## bilayer of H-WSTe (S-W-Te from the bottom) on MoSe2 midway between AbA BcB and AbA CaC stacking, sites lettered from the bottom, anions in capitals, strained to a common lattice
r2SCAN+rVV10 results
remark: not checked against measurements
ΔE_tot w.r.t. AbA BcB stacking: 18.71 meV per unit cell
perpendicular distance between facing atomic planes of neighbouring layers: 3.249 Å
electrostatic potential difference (vacuum above minus vacuum below): 1432.6 mV

## C15b Laves phase SnCu4Mg, r2SCAN structure
LAK results
product of bulk resistivity and electron mean free path, ρ₀λ, for constant mean free path: 22.9 ×10⁻¹⁶ Ω m²

## monoclinic HfO2 (P21/c), interstitial O, charge -1, spin 1/2, about C1 symmetry, nucleus: O with 2 O at 2.03 to 2.30 Å and 3 Hf at 2.10 to 2.35 Å, part of the defect and with the most spin
HSE results
remark: this charge is never the stable one
smallest-magnitude principal value of the ¹⁷O hyperfine tensor: 41.7 MHz
¹⁷O principal hyperfine coupling constant (middle by magnitude): 42.6 MHz
¹⁷O A-tensor eigenvalue of largest magnitude: -251 MHz
core-polarization contribution to the ¹⁷O isotropic hyperfine coupling constant: 85.1 MHz

## H/Si(110) at a coverage of one H on every top-layer Si atom, etch step (*Si)(*SiH)2SiH + H2O(g) + H2O(g) → (*Si)(*SiH)SiH(OH) + *SiH2 + H2O(g) (H2O breaking the Si-Si chain bond, with a second H2O as the proton's relay), 1.25 nm² cell
HSE06-D3(BJ)//r2SCAN+rVV10 with a ωB97M-V cluster correction results
remark: not checked against measurements
ΔE_ads of the co-adsorbed reactant pair (negative if favorable): -0.49 eV
relative energy of the separated products (separated reactants = 0): 0.14 eV
ΔE_rxn from isolated reactants to adsorbed products (before desorption): -0.18 eV
energy required to desorb the volatile reaction product: 0.33 eV

## amorphous Ga2O3 (a-Ga2O3), O atom (bonded to 3 Ga; 3.81 Å from the defect) at an O vacancy holding one H (charge -1; as H on metal; the missing O was bonded to 4 Ga; nearest metals Ga at 1.9 Å, Ga at 2.1 Å, Ga at 2.2 Å, Ga at 2.3 Å and Ga at 3.2 Å)
LAK on r2SCAN geometries results
remark: such values missed their lab check; a learned potential made the glass; metals trap two of the electrons, and in HSE06 such forms are almost never as stable as charge +1
C_Q(¹⁷O): 5.65 MHz

## pristine Ru(0001), reaction C4H9S* → C4H8 + SH* at a full inhibitor layer of butanethiol (bound by BuSH → C4H9S* + ½ H2; 5.7 per nm²), 1.57 nm² cell
RPBE//r2SCAN+rVV10 results
remark: r2SCAN+rVV10 missed its lab check on layers' densities and losses; a lower path may exist
activation energy barrier: 1.53 eV

## gas-phase dissociative electron attachment e⁻ + SiMe3I → SiMe2I + CH3⁻
CCSD(T)//ωB97X-D3(BJ) results
remark: not checked against measurements
thermochemical onset at 0 K: 3.82 eV

## tetragonal BaTiO3(001) film (space group P4mm) between two short-circuited SrO-terminated SrRuO3(001) electrodes, 25 cation planes thick, ending in TiO2, cubic perovskite SrRuO3 strained to fit the film, abrupt single-domain model, at the interface that the polarization points away from
r2SCAN+rVV10 results
remark: not checked against measurements
areal density of Ti(film)–Sr(electrode) contacts: 25.4 per nm²
d_min(Ti_film–Sr_electrode): 3.40 Å
average Ti(film)–Sr(electrode) contact distance: 3.40 Å
areal density of Ba(film)–Sr(electrode) contacts: 6.4 per nm²
d_min(Ba_film–Sr_electrode): 3.90 Å
average Ba(film)–Sr(electrode) contact distance: 3.90 Å

## In-Ga-Zn oxide (amorphous, 3:1:2 metal atomic ratio), In atom (neighbours O at 2.09, 2.12, 2.15, 2.16 and 2.16 Å; nearest metal In at 3.17 Å; 5.38 Å from the defect) at an O vacancy (charge +1; the missing O was bonded to 1 In, 2 Ga and 1 Zn; nearest metals In at 1.8 Å, Ga at 2.1 Å, Zn at 2.1 Å, Ga at 2.2 Å and In at 3.8 Å)
HSE06 on r2SCAN geometries results
remark: a learned potential made the glass; it may ionize in a larger cell; this form is never the stable one in HSE06
spin-up minus spin-down s-electron count in the atomic PAW sphere: 0.004 electrons
p-electron spin moment of the atom within its PAW sphere: 0.001 electrons
d-projected spin population within the atomic PAW sphere: 0.000 electrons

## zincblende AlP, Ni interstitial defect
r2SCAN with HSE06 band edges results
remark: a lower state may be missing
E_ZPL (electron capture, initial charge +1): 1.53 eV
Franck–Condon shift for electron capture at charge +1: 0.22 eV
mean energy of the phonons coupled to electron capture by a center of charge +1: 42 meV
lower bound on the Huang–Rhys factor S for electron capture in charge state +1: 5.1
classical CC-diagram barrier to nonradiative electron trapping by a defect of charge +1: 1.99 eV
emission linewidth at 300 K for electron capture by the +1 charge state: 0.27 eV

## thermal ALD of IrSi on Si-terminated IrSi(011) (axes b < a < c) from Ir(Me-amd)(CO)2, then SiHCl3, then H2, doses: 10 Pa for 2 s then 100 Pa for 10 s then 100 Pa for 10 s, with 5 s purges, Me-amd: N,N'-dimethylacetamidinate
a mean-field microkinetic model on optB88-vdW//rev-vdW-DF2 (worse than guessing on published processes) results
remark: this model missed its lab check; growth from the precursor alone may be false; the precursor already loosens a ligand as it lands; the model has no sink for the precursor's carbon, so any that stays limits growth; unlimited, CVD-like growth from an endless supply of gas, off the film's composition, with solid C favoured
net Ir deposition per ALD cycle at 300 °C: 430 atoms/nm²
net Si deposition per ALD cycle at 300 °C: 0.97 atoms/nm²
net Ir deposition per ALD cycle at 400 °C: 13000 atoms/nm²
net Si deposition per ALD cycle at 400 °C: 1.8 atoms/nm²

## chlorine segregated at the Cu(001)∥TiN(001) coincidence interface, one solute atom per 0.83 nm², matched at 13:9 surface cells, rotated by 33.7°, TiN strained by 1.5% and 1.5%
r²SCAN results
remark: this method missed its lab check; an idealized interface, with no sites tried inside the TiN; a lower, rearranged form on a fracture surface isn't counted; a lower, rearranged form isn't counted
Rice-Wang change in work of separation per solute atom, solute on the TiN fracture surface (negative if embrittling): -2.49 eV
change in Griffith work of interfacial separation due to the solute, per unit area, solute on the TiN free surface after cleavage: -0.48 J/m2

## zincblende Si0.5Ge0.5, complex of a missing Si atom and a substitutional C impurity at the Si site, an ordered alloy, charge +1, spin 1/2, about Cs symmetry, nucleus: Ge with 3 Si at 2.40 to 2.43 Å, 4.16 Å from the atom with the most spin
DD-PBE0 on HSE06 geometries results
remark: sensitive to the k-mesh
atomic spin population (Voronoi partitioning): 0.160 electrons

## MoN(PF3)2* dissociation to Mo(PF3)2* and N* on β-Mo2N(001) (Mo/N termination)
r2SCAN+rVV10//rev-vdW-DF2 results
remark: this method puts whole depositions too far uphill
energy of reaction with all species adsorbed separately: -0.36 eV

## reaction TiCl4* + SiH3* → TiCl3* + SiH3Cl* on Si-terminated TiSi(210) (axes b < c < a)
harmonic transition-state theory on r2SCAN+rVV10//rev-vdW-DF2 results
remark: the same calculation in rev-vdW-DF2 missed its lab check on barriers
log10 of the forward rate coefficient in s⁻¹ per surface site at 200 °C, for unit coverages of the reactants: 3.6
log10 of the forward rate coefficient in s⁻¹ per surface site at 300 °C, for unit coverages of the reactants: 5.3
log10 of the forward rate coefficient in s⁻¹ per surface site at 400 °C, for unit coverages of the reactants: 6.4
300 °C reverse rate constant per site at unit coverages, log10(k/s⁻¹): 5.9

## amorphous SiCN:H with a hydrogen content of 21 at.% (simulation cell Si46N32C26H28), one Ar atom
transition-state theory on PBE0-D3(BJ) on r2SCAN+rVV10 geometries results
remark: not checked against measurements; the glass is a bond-switching model; uncertain by an order of magnitude or more; a real film may be far more permeable
log₁₀[P/(mol m⁻¹ s⁻¹ Pa⁻¹)] for the dilute gas at 25 °C, 5-cell median: -57.2
log₁₀[P/(mol m⁻¹ s⁻¹ Pa⁻¹)] for the dilute gas at 200 °C, 5-cell median: -41.4
log₁₀[P/(mol m⁻¹ s⁻¹ Pa⁻¹)] for the dilute gas at 400 °C, 5-cell median: -33.3

## the gas-phase reaction GaH2Br → GaH + HBr
PBE0-D3(BJ) results
remark: not checked against measurements; the saddle lies below the separated products
ΔH‡ (298 K), one step: 196.7 kJ/mol
ΔS‡ (298 K, 1 bar), one step: 11 J/(mol K)

## 4H-SiC (P63mc, #186), substitutional Cl impurity at the C site, 4H polytype, charge +2, spin 1/2, on the hexagonal site of C, about Cs symmetry, nucleus: Si with 4 C at 1.88 to 1.90 Å and 1 Si at 2.62 Å, 2.62 Å from the atom with the most spin, mean of 2 alike
HSE results
remark: the isotropic part lacks core polarization
²⁹Si isotropic hf coupling (Axx + Ayy + Azz)/3: -25.2 MHz
anisotropic ²⁹Si hyperfine constant b (A∥ = a + 2b): -1.04 MHz

## addition channel of the gas-phase MoO2Cl2 + BCl3 reaction leading to MoO(BCl2O)Cl3
transition-state theory with Eckart tunneling on CCSD(T)//ωB97X-D3(BJ) results
remark: not checked against measurements; part of the path wasn't followed, so the barrier may be higher; may be far slower at low pressure; its basis overbinds saddles with such heavy atoms, so the barrier is probably too low
log10 of the bimolecular rate constant in cm³/(molecule·s) at 100 °C (high-pressure limit): -17.2
log10 of the bimolecular rate constant in cm³/(molecule·s) at 200 °C (high-pressure limit): -16.8
log10 of the bimolecular rate constant in cm³/(molecule·s) at 300 °C (high-pressure limit): -16.5
log10 of the bimolecular rate constant in cm³/(molecule·s) at 400 °C (high-pressure limit): -16.2

## clean Si(001)-(2×1), neutral Ga atom on Si's site, 2.36 nm² cell
RPBE//r2SCAN+rVV10 results
remark: r2SCAN+rVV10 missed its lab check; may include the trapping of the dopant's carrier
segregation energy from layer 9 to the surface layer, negative if favorable: -1.10 eV
E(layer 2) − E(layer 9): -0.47 eV
E_seg(9→3), inter-row site, negative = favourable: -0.32 eV
E_seg(9→3), site below a dimer row, negative = favourable: -0.51 eV
segregation energy from layer 9 to layer 4 (between dimer rows), negative if favorable: -0.17 eV
segregation energy from the ninth to the sixth atomic layer, negative if favourable: 0.00 eV

## beta-Si3N4 (0001) with 6.0 OH and 6.0 NH groups per nm², reaction O-H* + HfI4 → O-HfI3* + HI, 1.50 nm² cell
r2SCAN+rVV10 results
remark: not checked against measurements; the slab has a lower form
ΔE, separated reactants → adsorbed products: -0.76 eV
overall energy change of reaction from isolated reactants to isolated products: -0.33 eV
energy cost of desorbing the volatile by-product: 0.43 eV

## wurtzite-structure GaN containing 16.7 at.% calcium and 16.7 at.% titanium relative to total cations, (0001) film at -2% biaxial strain, one quasi-random Ga32Ca8Ti8N48 cell, single domain
r2SCAN+rVV10 results
remark: not checked against measurements
elastic tensor component C11: 277 GPa
elastic tensor component C12: 143 GPa
elastic tensor component C13: 119 GPa
elastic tensor component C33: 277 GPa
elastic tensor component C44: 59 GPa

## PF3* on N-precovered Mo(110), 4.6 N nm⁻², 1.75 nm² cell
r2SCAN+rVV10//rev-vdW-DF2 results
remark: the same calculation in rev-vdW-DF2 missed its lab check on clean surfaces; the search may have missed a lower arrangement of the layer; the clean surface's cell may differ in width
weakening of adsorption relative to the clean surface (positive if weaker): -0.05 eV

## a-In-Zn-O (cation ratio In:Zn = 1:3), H atom (neighbours Zn at 1.76 Å (which has 4 O), Zn at 1.80 Å (4 O); nearest O at 2.29 and 2.41 Å) with the most spin in its sphere at interstitial H (charge 0; as H on metal; nearest metals Zn at 1.8 Å, Zn at 1.8 Å, Zn at 2.4 Å, Zn at 3.0 Å and Zn at 3.1 Å)
HSE06 on r2SCAN geometries results
remark: a learned potential made the glass; the structure isn't a minimum in HSE06; this form is never the stable one in HSE06
spin-up minus spin-down s-electron count in the atomic PAW sphere: 0.212 electrons

## two-atom system of uncharged Mg and Ta in free space, lowest electronic state found, positive if the Ta end is positive
scalar-relativistic r2SCAN results
permanent dipole moment (PDM) at R = 1.2 Å: 1.69 D
permanent dipole moment (PDM) at R = 1.3 Å: 1.75 D
permanent dipole moment (PDM) at R = 1.4 Å: 0.52 D
permanent dipole moment (PDM) at R = 1.5 Å: 0.49 D
permanent dipole moment (PDM) at R = 1.6 Å: 0.41 D
permanent dipole moment (PDM) at R = 1.8 Å: 0.68 D

## CH2Cl⁺ + Br dissociation pathway of isolated CH2ClBr⁺
ωB97M-V//ωB97X-D3(BJ) results
remark: not checked against measurements
dissociation energy at 0 K: 0.88 eV

## the gas-phase ion-pair formation e⁻ + SnHMe → SnH⁺ + CH3⁻ + e⁻
B2GP-PLYP-D3(BJ)//ωB97X-D3(BJ) results
remark: not checked against measurements
thermochemical onset at 0 K: 9.57 eV

## HN(CH3)2 on the N/Ti-terminated (100) surface of TiN
r2SCAN+rVV10//rev-vdW-DF2 results
remark: the same calculation in rev-vdW-DF2 missed its lab check on binding energies
ΔG of adsorption at 200 °C and a pressure of 10 Pa, harmonic adsorbate model: 0.14 eV
ΔG of adsorption at 300 °C and a pressure of 10 Pa, harmonic adsorbate model: 0.40 eV
ΔG of adsorption at 400 °C and a pressure of 10 Pa, harmonic adsorbate model: 0.64 eV

## 2H-WS2 (P63/mmc, #194), substitutional Pd impurity at the W site, with the pure elements as reservoirs
rev-vdW-DF2 with HSE06 band edges results
remark: not checked against measurements
defect formation energy E^f for a mid-gap Fermi level: 4.74 eV
thermodynamically stable charge state at EF = E_VBM + Eg/2: -1 e

## a-InGaZnO4 (low density, 4.75 g/cc), Ga atom (with a share of the trapped electrons; neighbours O at 1.84, 1.93 and 1.95 Å; nearest metal Zn at 2.40 Å; 3.74 Å from the defect) at an O vacancy holding one H (charge -1; as H on metal; the missing O was bonded to 1 Ga and 3 Zn; nearest metals Ga at 1.7 Å, Zn at 1.8 Å, Zn at 2.1 Å, Ga at 3.7 Å and In at 3.7 Å)
r2SCAN ΔSCF results
remark: not checked against measurements; a learned potential made the glass; it may ionize in a larger cell; metals trap two of the electrons, and in HSE06 such forms are almost never as stable as charge +1; without the cell's charged background, about 0.2 eV higher per unit of positive charge
EB(Ga 2p) − ⟨EB(Ga 2p, defect-free film)⟩: -0.94 eV

## Si–O bond cleavage in Si(OH)3-OGa(OH)2(H2O) (gallium silicate cluster model) by HF2⁻ in aqueous solution, 3 further explicit waters, etchant at 1 mol/L, associative path
PBE0-D3(BJ)/SMD//B3LYP-D4 results
remark: this method missed its lab check; includes the metal's uptake of water; the metal may hold too few waters; forms with a further bridge, which can be much lower, were left out
complexation free energy at 25 °C (reactant complex minus separated reactants): -20.9 kJ/mol
Gibbs free energy of the first intermediate (adduct) relative to the separated reactants at 25 °C: 26.9 kJ/mol
ΔG(TS2, 2 H transfers) vs. separated reactants at 25 °C: 26.8 kJ/mol
Gibbs energy ΔG of the 2nd intermediate (addition complex) relative to the infinitely separated reactants at 25 °C: 6.1 kJ/mol
Gibbs energy ΔG of the Si–O bond-breaking transition state TS3 at 25 °C referenced to infinitely separated reactants: 16.4 kJ/mol
ΔGPC relative to isolated reactants (T = 25 °C): -22.4 kJ/mol

## zincite (ZnO), substitutional Bi impurity at the Zn site, charge +1, no free-carrier scattering, 1e20 defects/cm³
HSE06 (partly with r2SCAN force constants) + T-matrix and Boltzmann transport results
remark: the same calculation in r2SCAN missed its lab check on dopants that give free carriers; the defect's scattering is probably a little low; the longest shear waves are probably too slow
mean defect-induced phonon scattering rate at 0.5 THz: 0.58 ns⁻¹
mean defect-induced phonon scattering rate at 1 THz: 23 ns⁻¹